Calculated properties

Crystal; Space group; Case; Theory; Remark; Result
Cd7HgS7Se; R3m; neutral S interstitial, 48-atom cell, from the pure elements; DFT-HSE06; -; defect formation energy 1.58 eV
ScSbSe2Te; Cm, no. 8; nanosheet, 1-layer; r2SCAN+D3(BJ); doubtful; ionization potential 4.93 eV
TiTaMnIr(1 1 0) slab; F-43m, no. 216; d_slab = 4.3 Å; DFT-PBEsol; -; work function 4.49 eV
Mg2BrI3; Pm, no. 6; -; DFT (LDA); -; bulk modulus 22 GPa
NbAu2; P6/mmm, no. 191; niobium-site manganese, substitution level 1/9; MACE-MPA-0 (machine-learned potential); -; substitution energy 0.98 eV
Mg2YAg; Imm2; -; DFT-PBEsol; -; volume 21.6 Å³ per atom
BiTeSe4; P-1; sheet, 1 layer; r2SCAN+D3(BJ); -; cleavage energy 0.38 J/m²
Ga4AlP4As(1 0 0) slab; I-4m2, no. 119; d_slab = 3.9 Å; HSE12; -; computed band gap 2.96 eV
ScZr2In3(0 1 0) slab; Cmmm, no. 65; d_slab = 13.3 Å; DFT-HSE06; doubtful: it includes the strain energy of another functional's geometry; surface energy 1.45 J/m²
ZrTiPt2Si2(0 1 0) slab; Pmc21, no. 26; d_slab = 14.9 Å; MACE-MPA-0 (machine-learned potential); -; surface energy 2.05 J/m²
Ni2CuAl4(0 1 0) slab; Amm2, no. 38; d_slab = 4.1 Å; PET-OMat-S (machine-learned potential); -; surface energy 1.80 J/m²
CdZn4SSe4; I-4m2, no. 119; neutral interstitial hydrogen, 30-atom cell, chemical potentials of the pure elements; DFT-HSE06; doubtful: it includes the strain energy of another functional's geometry; defect formation energy 2.56 eV
Au2ZnAl2; Pmmn; (010) surface, 4.3 Å film; DFT-HSE06; -; computed band gap 0.00 eV
Pd6AuZn2(0 0 1) slab; Fmmm, no. 69; d_slab = 12.0 Å; DFT-PBEsol; -; work function 5.05 eV
TaNi2Cu; Pmmn, no. 59; -; DFT-PBEsol; -; density of states within about 0.4 eV of the Fermi level 0.568 states/eV per atom
Co2Ni3PtSi6; Pm, no. 6; -; PET-OMat-S (machine-learned potential); -; bulk modulus 183 GPa